Simulation summary

crystal  symmetry  system  functional  remark  relaxation volume (charge +1, Fermi level at the valence band top) [Å³]  relaxation volume (charge +1, Fermi level at the conduction band bottom) [Å³]
IGZO (InGaZnO4)  P2/m  lithium dopant on a zinc site complexed with a tungsten dopant on an indium site (Li_{Zn}–W_{In}), with its cations ordered, in its lowest form at each charge  HSE06 hybrid DFT  not checked against measurements  -2.4  1.3